## HfO$_{2}$ in the monoclinic P21/c phase, anion-doped with S on 6.25% of anion sites, stress-free, Hf32O60S4 cell
DFT (LDA) results
remark: not checked against measurements
energy relative to the polar Pca21 phase: -68.6 meV per formula unit

## P21/c-phase HfO$_{2}$ doped with strontium (3.12% of cations), with oxygen vacancies on 1.56% of oxygen sites for charge compensation and on another 1.56% without compensation, stress-free, one quasi-random Hf31SrO62 cell
HSE06 on r2SCAN+rVV10 geometries results
remark: not checked against measurements
energy relative to the polar Pca21 phase: -51.5 meV per formula unit

## monoclinic (P21/c) ZrO2 with Sr on 3.12% of the cation sites and Mo on 3.12% of the cation sites, stress-free, one quasi-random Zr30SrMoO64 cell
HSE06 on r2SCAN+rVV10 geometries results
remark: not checked against measurements
energy relative to the polar Pca21 phase: -48.3 meV per formula unit

## Ga-substituted m-phase Hf$_{0.25}$Zr$_{0.75}$O$_{2}$ (P21/c) with a Ga cation fraction of 6.25% and a compensating O-vacancy fraction of 1.56%, stress-free, one quasi-random Zr23Hf7Ga2O63 cell
DFT (r2SCAN) results
remark: not checked against measurements
energy relative to the polar Pca21 phase: -47.8 meV per formula unit

## tetragonal polymorph of HfO$_{2}$ (P42/nmc) with 6.25% of its cation sites taken by Al and 6.25% by V, stress-free, one quasi-random Hf28Al2V2O64 cell
DFT (r2SCAN) results
remark: the same calculation in r2SCAN+rVV10 missed its lab check; the tetragonal cell is distorted, and is tetragonal only on average
energy relative to the polar Pca21 phase: -13.5 meV per formula unit

## nonpolar orthorhombic Pbcn polymorph of HfO$_{2}$ at cation fractions of 6.25% Mg and 12.5% Ta, stress-free, one quasi-random Hf26Ta4Mg2O64 cell
r2SCAN+rVV10 results
remark: not checked against measurements
energy relative to the polar Pca21 phase: 41.2 meV per formula unit

## La-substituted tetragonal HfO$_{2}$ (P42/nmc) at 12.5% of cation sites with compensating vacancies at 3.12% of O sites, in a clustered configuration with the dopants on neighbouring sites, stress-free, Hf28La4O62 cell
DFT (LDA) results
remark: the same calculation in r2SCAN+rVV10 missed its lab check; the polar phase is strongly distorted; the tetragonal cell is distorted, and is tetragonal only on average
energy relative to the polar Pca21 phase: -22.8 meV per formula unit

## orthorhombic antipolar Hf$_{0.5}$Zr$_{0.5}$O$_{2}$ (space group No. 61, Pbca) containing aluminum on 6.25% and tungsten on 3.12% of its cation sites, stress-free, one quasi-random Zr15Hf14Al2WO64 cell
DFT (LDA) results
remark: not checked against measurements
energy relative to the polar Pca21 phase: -2.5 meV per formula unit

## nonpolar orthorhombic Pbcn polymorph of Hf$_{0.75}$Zr$_{0.25}$O$_{2}$ at an Ge cation fraction of 6.25%, stress-free, one quasi-random Hf23Zr7Ge2O64 cell
HSE06 on r2SCAN+rVV10 geometries results
remark: not checked against measurements
energy relative to the polar Pca21 phase: -18.5 meV per formula unit

## monoclinic (P21/c) HfO2 with Tm on 6.25% of the cation sites and compensating vacancies on 1.56% of the O sites, stress-free, one quasi-random Hf30Tm2O63 cell
HSE06 on r2SCAN+rVV10 geometries results
remark: not checked against measurements
energy relative to the polar Pca21 phase: -61.0 meV per formula unit

## Ge/Ti co-substituted ZrO$_{2}$ (monoclinic, P21/c) with cation fractions of 3.12% and 3.12%, respectively, stress-free, one quasi-random Zr30GeTiO64 cell
r2SCAN+rVV10 results
remark: not checked against measurements
energy relative to the polar Pca21 phase: -32.6 meV per formula unit

## Ti-substituted Pbca Hf$_{0.25}$Zr$_{0.75}$O$_{2}$ (antipolar orthorhombic), Ti/(all cations) = 3.12%, stress-free, one quasi-random Zr24Hf7TiO64 cell
DFT-PBEsol results
remark: not checked against measurements
energy relative to the polar Pca21 phase: -11.3 meV per formula unit

## Si:Hf$_{0.5}$Zr$_{0.5}$O$_{2}$, monoclinic P21/c, with Si on 6.25% of cation sites and uncompensated V_O on 1.56% of O sites, stress-free, one quasi-random Hf15Zr15Si2O63 cell
DFT (LDA) results
remark: not checked against measurements
energy relative to the polar Pca21 phase: -42.0 meV per formula unit

## Ga-doped tetragonal (P42/nmc) Hf$_{0.75}$Zr$_{0.25}$O$_{2}$ with Ga on 6.25% of cation sites and compensating vacancies on 1.56% of O sites, stress-free, one quasi-random Hf23Zr7Ga2O63 cell
DFT (r2SCAN) results
remark: the same calculation in r2SCAN+rVV10 missed its lab check; the tetragonal cell is distorted, and is tetragonal only on average
energy relative to the polar Pca21 phase: 13.7 meV per formula unit

## Al-substituted m-phase Hf$_{0.75}$Zr$_{0.25}$O$_{2}$ (P21/c) with an Al cation fraction of 12.5% and a compensating O-vacancy fraction of 3.12%, stress-free, one quasi-random Hf21Zr7Al4O62 cell
DFT (r2SCAN) results
remark: not checked against measurements
energy relative to the polar Pca21 phase: -61.3 meV per formula unit

## (Sc, Cl)-codoped ZrO$_{2}$ in the antipolar Pbca structure (3.12% cation and 1.56% anion substitution, respectively), stress-free, one quasi-random Zr31ScO63Cl cell
r2SCAN+rVV10 results
remark: not checked against measurements
energy relative to the polar Pca21 phase: -14.8 meV per formula unit

## monoclinic (P21/c) HfO2 with Ca on 3.12% of the cation sites and Ta on 6.25% of the cation sites, stress-free, one quasi-random Hf29Ta2CaO64 cell
DFT (LDA) results
remark: not checked against measurements
energy relative to the polar Pca21 phase: -46.8 meV per formula unit

## antipolar Pbca-HfO$_{2}$ with 6.25% of the host cations replaced by terbium and 1.56% of the oxygen sites left vacant to compensate, stress-free, one quasi-random Hf30Tb2O63 cell
DFT (LDA) results
remark: not checked against measurements
energy relative to the polar Pca21 phase: -10.8 meV per formula unit

## non-polar orthorhombic (Pbcn) Hf0.5Zr0.5O2 with Ge on 3.12% of the cation sites and Ce on 3.12% of the cation sites, stress-free, one quasi-random Hf15Zr15GeCeO64 cell
DFT (r2SCAN) results
remark: not checked against measurements
energy relative to the polar Pca21 phase: 36.0 meV per formula unit

## tetragonal polymorph of Hf$_{0.5}$Zr$_{0.5}$O$_{2}$ (P42/nmc) with 9.38% of its cation sites taken by Sc and 9.38% by P, stress-free, one quasi-random Hf13Zr13Sc3P3O64 cell
r2SCAN+rVV10 results
remark: this method missed its lab check; the tetragonal cell is distorted, and is tetragonal only on average
energy relative to the polar Pca21 phase: -143.1 meV per formula unit

## tetragonal polymorph of HfO$_{2}$ (P42/nmc) with 6.25% of its cation sites taken by Si and 6.25% by Ce, stress-free, one quasi-random Hf28Si2Ce2O64 cell
r2SCAN+rVV10 results
remark: this method missed its lab check; the tetragonal cell is distorted, and is tetragonal only on average
energy relative to the polar Pca21 phase: -58.6 meV per formula unit

## tetragonal (P42/nmc) HfO2 with Pr on 6.25% of the cation sites and compensating vacancies on 1.56% of the O sites, stress-free, one quasi-random Hf30Pr2O63 cell
HSE06 on r2SCAN+rVV10 geometries results
remark: the same calculation in r2SCAN+rVV10 missed its lab check; the tetragonal cell is distorted, and is tetragonal only on average
energy relative to the polar Pca21 phase: 27.7 meV per formula unit

## antipolar Pbca-HfO$_{2}$ with 12.5% of the host cations replaced by holmium and 3.12% of the oxygen sites left vacant to compensate, stress-free, one quasi-random Hf28Ho4O62 cell
r2SCAN+rVV10 results
remark: not checked against measurements
energy relative to the polar Pca21 phase: -4.8 meV per formula unit

## monoclinic (P21/c) HfO2 with Ba on 3.12% of the cation sites and W on 3.12% of the cation sites, stress-free, one quasi-random Hf30BaWO64 cell
DFT-PBEsol results
remark: not checked against measurements
energy relative to the polar Pca21 phase: -47.3 meV per formula unit

## antipolar orthorhombic (Pbca) ZrO2 with Y on 12.5% of the cation sites, Ge on 6.25% of the cation sites and compensating vacancies on 3.12% of the O sites, stress-free, one quasi-random Zr26Y4Ge2O62 cell
DFT (LDA) results
remark: not checked against measurements; the polar phase is strongly distorted
energy relative to the polar Pca21 phase: 2.5 meV per formula unit

## monoclinic (P21/c) Hf0.25Zr0.75O2 with Sc on 12.5% of the cation sites and compensating vacancies on 3.12% of the O sites, stress-free, one quasi-random Zr21Hf7Sc4O62 cell
DFT-PBEsol results
remark: not checked against measurements
energy relative to the polar Pca21 phase: -48.2 meV per formula unit

## orthorhombic antipolar Hf$_{0.5}$Zr$_{0.5}$O$_{2}$ (space group No. 61, Pbca) containing scandium on 3.12% and phosphorus on 3.12% of its cation sites, stress-free, one quasi-random Hf15Zr15ScPO64 cell
DFT (r2SCAN) results
remark: not checked against measurements
energy relative to the polar Pca21 phase: 0.2 meV per formula unit

## P21/c-phase HfO$_{2}$ doped with lanthanum (6.25% of cations), with oxygen vacancies on 1.56% of oxygen sites for charge compensation and on another 3.12% without compensation, stress-free, one quasi-random Hf30La2O61 cell
DFT-PBEsol results
remark: not checked against measurements
energy relative to the polar Pca21 phase: -29.3 meV per formula unit

## tetragonal P42/nmc HfO$_{2}$ with La substituting 3.12% of the cation sites and H substituting 1.56% of the anion sites, stress-free, one quasi-random Hf31LaO63H cell
r2SCAN+rVV10 results
remark: this method missed its lab check
energy relative to the polar Pca21 phase: 83.2 meV per formula unit

## Tm-doped tetragonal (P42/nmc) Hf$_{0.5}$Zr$_{0.5}$O$_{2}$ with Tm on 12.5% of cation sites and compensating vacancies on 3.12% of O sites, stress-free, one quasi-random Hf14Zr14Tm4O62 cell
DFT-PBEsol results
remark: the same calculation in r2SCAN+rVV10 missed its lab check
energy relative to the polar Pca21 phase: -14.6 meV per formula unit

## orthorhombic antipolar HfO$_{2}$ (space group No. 61, Pbca) containing yttrium on 6.25% and tungsten on 3.12% of its cation sites, stress-free, one quasi-random Hf29Y2WO64 cell
r2SCAN+rVV10 results
remark: not checked against measurements
energy relative to the polar Pca21 phase: -19.7 meV per formula unit

## tetragonal polymorph of Hf$_{0.5}$Zr$_{0.5}$O$_{2}$ (P42/nmc) with 6.25% of its cation sites taken by Ge and 6.25% by Ti, stress-free, one quasi-random Hf14Zr14Ge2Ti2O64 cell
r2SCAN+rVV10 results
remark: this method missed its lab check
energy relative to the polar Pca21 phase: -1.2 meV per formula unit